First-principles data

polar o-phase (Pca21) ZrO2 (001) film with 6 layers of metal ions and vacuum on both sides, polar axis c, 1×2 cell, with 2 × (OH⁻ added on the positive face and H⁺ added on the negative face), doped with 1 Al for Zr and 1 F for O per 53 Å² cell, dopants in the outermost cation layer at the polarization's positive face by one-shot HSE06 on r2SCAN+rVV10 orbitals and geometries (remark: the same calculation in r2SCAN+rVV10 missed its lab check; includes a rearrangement of a face with the dopants in the middle) => segregation energy relative to the film center (negative = favorable) -0.870 eV per Al
(101) surface of α-cristobalite SiO2 with 4.9 Q³ silanols/nm², band of the Hf-O stretch of OH bonded to Hf (mixed with the bend of OH bonded to Hf and Si; the 2nd highest in wavenumber of 3 such; one mode per cell) at the reacting site after the step O-Hf(C5H5)(OH)2* + H2O → O-Hf(OH)3* + CpH (earlier: HfCp(NMe2)3 binds at O-H and loses NMe2 as HNMe2, then H2O replaces the grafted group's NMe2 with OH, releasing HNMe2 (twice)), 1.6 nm² cell by r2SCAN+rVV10 (remark: such values missed their lab check in r2SCAN+rVV10; the product may have lower forms; less sure, as it couples to atoms that were held) => harm. freq. 619 cm^-1, harmonic frequency with H replaced by D 605 cm^-1
amorphous Ga-Zn oxide (Ga:Zn = 1:5), O atom (of a hydroxyl; neighbours Zn at 2.03 Å (which has 4 O), Zn at 2.07 Å (5 O), Zn at 2.24 Å (4 O); H at 0.993 Å; 0.99 Å from the defect) at interstitial H (charge -1; as a hydroxyl; nearest metals Zn at 2.2 Å, Zn at 2.3 Å, Zn at 2.3 Å, Zn at 2.4 Å and Zn at 2.5 Å) by LAK ΔSCF on r2SCAN geometries (remark: a learned potential made the glass; it may ionize in a larger cell; metals trap two of the electrons, and in HSE06 such forms are almost never as stable as charge +1; without the cell's charged background, about 0.2 eV higher per unit of positive charge) => O 1s chemical shift in binding energy, referenced to the average of all O sites in the defect-free film 0.84 eV
gas-phase dissociative electron attachment e⁻ + CoMe(CO)3 → Co(CO)3⁻ + CH3 by CCSD(T)//ωB97X-D3(BJ) (remark: not checked against measurements; some of this molecule's thresholds have a large triples correction; a ground state's spin is unsure) => 0 K thermochemical limit for the reaction -0.08 eV
W(001)/o-Hf0.5Zr0.5O2/W(001) capacitor with an excess of 6.0 O/nm², Hf atom (bonded to 6 O at 2.01 to 2.20 Å and 1 H at 2.30 Å; bonded to the added H; 3.0 Å into the orthorhombic Hf0.5Zr0.5O2 from the electrode's outer plane that the polarization points away from) at interstitial H (0.9 Å outside the electrode's outer plane that the polarization points away from) in a stack by r2SCAN ΔSCF (remark: atoms' shifts narrowly missed their lab check; one small model of the interface; the stack has a lower, rebuilt form; the shift's zero is unsure by a few tenths of an eV; the frozen core made Hf's shifts 21% too large in test molecules) => Hf 4f core-level binding energy shift, referenced to the mean line 3 to 5.5 Å from the metal in orthorhombic Hf0.5Zr0.5O2 without the defect -0.11 eV
Ta5N6 (P63/mcm), Cd_i center by RPBE on r2SCAN geometries (remark: not checked against measurements) => dissolution energy of Cd, referenced to bulk Cd 4.69 eV
iridium (Ir) (Fm-3m), Ir-site W impurity at the 60° dislocation (b = 1/2⟨110⟩), Burgers vector 1/2⟨110⟩, line along ⟨110⟩, glide plane (111), one defect per 8.1 Å of line by RPBE on PBEsol geometries (remark: the same calculation in r2SCAN missed its lab check in other metals) => E_b to the dislocation, positive if attractive 0.39 eV
diplatinum silicide (Pt2Si) (I4/mmm), freestanding 0.77-nm-diameter nanowire oriented along the [100] direction, 12 atoms per repeat, as Pt8Si4 by PBEsol + non-self-consistent spin-orbit coupling on rescaled r2SCAN geometries => Fermi-level DOS per atom 0.926 states/(eV atom)